Computed values

Within r²SCAN, tetragonal Rh₂V₅Ta (space group P4̄m2, tetragonal) (+1% biaxial strain in the (001) plane) (remark: doubtful: the average over energy may be far from the value at the Fermi level itself, and can even change the other way) is found to have a density of states within about 0.2 eV of the Fermi level of 0.706 states/eV per atom.
Within OFR2, TaCrIrNi (space group Pmmm) is found to have a density of states within about 0.2 eV of the Fermi level of 0.757 states/eV per atom, a mean Fermi velocity of 4.052 10⁵ m/s, a spin polarisation near the Fermi level of -11.55 % and a largest spin moment on one atom of 1.389 μB.
orthorhombic NiSi (space group Pmmn, orthorhombic) (+1.8% shear strain between [010] and [100]) was studied in optPBE-vdW, where its density of states within about 0.2 eV of the Fermi level equals 0.308 states/eV per atom, its mean Fermi velocity equals 5.706 10⁵ m/s, its energy relative to the unstrained cell equals 1.260 meV/atom and its shear stress equals 1.898 GPa.
Within HSE12s+SOC, trigonal Pt₄VSi₅ (space group P3m1, trigonal) is found to have a density of states within about 0.2 eV of the Fermi level of 0.282 states/eV per atom.
tetragonal AuPt₄Ti₅ (space group P4/mmm, tetragonal) was studied in r²SCAN, where its density of states within about 0.2 eV of the Fermi level equals 1.085 states/eV per atom, its shear modulus (Hill average) equals 77.69 GPa, its Young's modulus (Hill average) equals 206.2 GPa, its elastic constant C11 equals 285.4 GPa, its elastic constant C12 equals 142.6 GPa and its elastic constant C13 equals 153.3 GPa.
tetragonal NiPtIr₂ (space group P4/mmm, tetragonal) was studied in vdW-DF2, where its density of states within about 0.2 eV of the Fermi level equals 1.271 states/eV per atom and its mean Fermi velocity equals 3.649 10⁵ m/s.
fluorite-type Sn₂Pt (+4.5% shear strain between [110] and [001]) was studied in AM05, where its density of states within about 0.2 eV of the Fermi level equals 0.346 states/eV per atom, its mean Fermi velocity equals 8.560 10⁵ m/s, its energy relative to the unstrained cell equals 4.175 meV/atom and its shear stress equals 1.384 GPa.
Within revTPSS, tetragonal Al₄Pd₃AgSr₂ (space group P4̄m2, tetragonal) is found to have a density of states within about 0.2 eV of the Fermi level of 0.572 states/eV per atom.
trigonal Sn₃Au₃CuIn₂ (space group P3m1, trigonal) was studied in r²SCAN+rVV10 (remark: doubtful), where its density of states within about 0.2 eV of the Fermi level equals 0.283 states/eV per atom.
Within r²SCAN+rVV10, rhombohedral Zn₄Pt₃ (space group R3̄m, rhombohedral) is found to have a density of states within about 0.2 eV of the Fermi level of 0.335 states/eV per atom.
Within HSE06, YSc2ZnN (space group P4/mmm) is found to have a density of states within about 0.2 eV of the Fermi level of 0.347 states/eV per atom, a shear modulus (Hill average) of 77.66 GPa, a Young's modulus (Hill average) of 186.2 GPa, an elastic constant C11 of 191.2 GPa, an elastic constant C12 of 78.66 GPa and an elastic constant C13 of 41.65 GPa.
Within r²SCAN, C15 Cr₂Nb is found to have a density of states within about 0.2 eV of the Fermi level of 1.015 states/eV per atom.
Within LDA, tetragonal Pt₃AuY₂ (space group P4mm, tetragonal) (remark: doubtful) is found to have a density of states within about 0.2 eV of the Fermi level of 0.430 states/eV per atom.
Within mBEEF, orthorhombic GaInPSb (space group Pmmm, orthorhombic) is found to have a density of states within about 0.2 eV of the Fermi level of 0.462 states/eV per atom and a mean Fermi velocity of 8.849 10⁵ m/s.
orthorhombic AgZrLaN (space group Cmcm, orthorhombic) (+2% biaxial strain in the (100) plane) was studied in SCAN, where its density of states within about 0.2 eV of the Fermi level equals 0.517 states/eV per atom.
orthorhombic Cu₃RhNi (space group Imm2, orthorhombic) (on the lattice of CoNiCu3) was studied in r²SCAN, where its density of states within about 0.2 eV of the Fermi level equals 0.860 states/eV per atom.
trigonal AlTa₂Ti₃C₂ (space group P3m1, trigonal) (on the lattice of Zr3Ta2AlC2) was studied in HSE06, where its density of states within about 0.2 eV of the Fermi level equals 0.338 states/eV per atom, its spin polarisation near the Fermi level equals 22.36 % and its largest spin moment on one atom equals 1.187 μB.
tetragonal WTiN (space group P4/nmm, tetragonal) was studied in SCAN, where its density of states within about 0.2 eV of the Fermi level equals 0.602 states/eV per atom.
Within PBEsol, orthorhombic PtHf₃ (space group Cmcm, orthorhombic) (on the lattice of Hf3Co) is found to have a density of states within about 0.2 eV of the Fermi level of 1.095 states/eV per atom.
Within LAK, A15 SnNb₃ is found to have a density of states within about 0.2 eV of the Fermi level of 1.380 states/eV per atom.
Within vdW-DF, rhombohedral Pt₂Te₃ (space group R3̄m, rhombohedral) is found to have a density of states within about 0.2 eV of the Fermi level of 0.281 states/eV per atom.
monoclinic Al₃HfC₂N₂ (space group C2/m, monoclinic) was studied in PBEsol, where its density of states within about 0.2 eV of the Fermi level equals 0.271 states/eV per atom.
Within PBEsol, A15 V₃Ge (space group Pm3̄n, cubic) (+1.12% shear strain between [001] and [110]) is found to have a density of states within about 0.2 eV of the Fermi level of 1.545 states/eV per atom, an energy relative to the unstrained cell of 0.005 meV/atom and a shear stress of 0.334 GPa.
Within TASK, rhombohedral WTa₃B₃ (space group R3m, rhombohedral) is found to have a density of states within about 0.2 eV of the Fermi level of 0.354 states/eV per atom.